{"formula": "solute Ti atom at the (111) pure twist boundary (Σ7 CSL) in fcc Cu", "case": "ground-state solute position, one solute per 1.16 nm² of boundary", "xc": "DFT (r2SCAN)", "shortest Ti-Cu distance from the solute [Å]": 2.39, "Bader partial charge of the Ti impurity atom [e]": 1.40, "magnetic moment of the Ti solute (Hirshfeld) [μB]": 0.00, "V_Voronoi of the Ti solute [Å³]": 12.8}
{"formula": "Ti at the coincidence interface of Cu(111) with Ti(0001)", "case": "most stable site, one solute atom per 0.66 nm², matched at 4:3 surface cells, rotated by 30°, Ti strained by -0.6% and -0.6%", "xc": "DFT (r2SCAN)", "remark": "an idealized interface, with no sites tried inside the Ti", "shortest Ti-Cu distance from the solute [Å]": 2.52, "minimum Ti-Ti distance from the solute [Å]": 2.57, "magnetic moment of the Ti solute (Hirshfeld) [μB]": 0.39, "V_Voronoi of the Ti solute [Å³]": 13.3}